Q: What does DFT (r2SCAN) give for the Ba2 Pd1 Sb1 (111) surface (#225)?
A: The surface energy is 0.3 J/m2.